{"formula": "melilite-type Ho2Be2SiO7", "xc": "r²SCAN", "remark": "signs depend on the cell's orientation", "electrooptic constant r41 [pm/V]": -0.20, "electrooptic constant r63 [pm/V]": -0.09}
{"formula": "Be1 Mg1 Se2", "sg": "I-42d", "xc": "r²SCAN", "remark": "signs depend on the cell's orientation", "electrooptic constant r41 [pm/V]": 0.17, "electrooptic constant r63 [pm/V]": 0.10}